formula; symmetry; expt.; theory; r²SCAN energy gap without spin-orbit interaction [eV]
Rb2ZnTe2; Ibam; -; DFT (r2SCAN); 2.58
C4H10N4O2; No. 14; -; DFT (r2SCAN); 4.68
F5 K2 Pd1 Rb1; No. 127; -; DFT (r2SCAN); 2.79
Na2 O6 Pb1 Sr3; No. 12; -; DFT (r2SCAN); 2.04
Nb2O5; P212121; Nb2O5 (phase not stated): band gap 3.4 eV (approximate); DFT (r2SCAN); 3.56
argyrodite-type Cu7PS6; No. 198; -; DFT (r2SCAN); 1.09
Bi1 In2 La1 Se4; No. 10; -; DFT (r2SCAN); 0.11
Au1 Rb1 Se2; No. 63; -; DFT (r2SCAN); 0.95